Simulation summary

AuCa₆N₃Br₂ (P3̄m1) was studied in DFT (r2SCAN), where its average Bader volume per Ca atom equals 13.3 Å^3, its average Bader volume per Au atom equals 34.4 Å^3, its average Bader volume per N atom equals 21.4 Å^3 and its average Bader volume per Br atom equals 32.7 Å^3. NiS2O6F2 (P-3) was studied in r²SCAN+U+rVV10, where its average Bader volume per Ni atom equals 8.6 Å^3, its average Bader volume per S atom equals 3.6 Å^3, its average Bader volume per O atom equals 14.7 Å^3 and its average Bader volume per F atom equals 14.6 Å^3. C<sub>24</sub>H<sub>18</sub>N<sub>6</sub>O<sub>2</sub> (P-1, no. 2) was studied in r²SCAN+rVV10, where its average Bader volume per C atom equals 9.5 Å^3, its average Bader volume per H atom equals 5.5 Å^3, its average Bader volume per O atom equals 17.6 Å^3 and its average Bader volume per N atom equals 14.8 Å^3. RbPbCrCl<sub>6</sub> (P312, no. 149) was studied in r²SCAN+U+rVV10, where its average Bader volume per Rb atom equals 28.6 Å^3, its average Bader volume per Pb atom equals 24.8 Å^3, its average Bader volume per Cr atom equals 9.2 Å^3 and its average Bader volume per Cl atom equals 33.2 Å^3.